First-principles data

Rb2MoO3(SeO3) in Pnma / r2SCAN+U / magnetic moment 0.00 μB/atom
MnOHF in Pmn2$_{1}$ / r2SCAN+U / volume 10.2 Å³/atom
NiRh2S4 in Fd-3m / DFT-r2SCAN / volume 16.1 Å³/atom
CaO$_{4}$ in I4/mmm / DFT-r2SCAN / formation energy -1.18 eV/atom
Ru$_{2}$BaO$_{6}$ in P$\bar{3}$1m / r2SCAN+rVV10 / magnetic moment 0.00 μB/atom
K$_{2}$Ge$_{4}$O$_{9}$ in P6$_{3}$/m / G0W0 from r2SCAN, before the exciton / calculated band gap by G0W0, before the exciton 5.92 eV
Ru$_{9}$Ca$_{5}$Si$_{4}$ in R$\bar{3}$m / DFT-r2SCAN / density 6.63 g/cm³ / cohesive energy 5.06 eV/atom / states at Fermi level 0.69 per eV per atom
ZrS$_{2}$I$_{2}$ in C2/m / DFT-HSE06 / calculated band gap 2.14 eV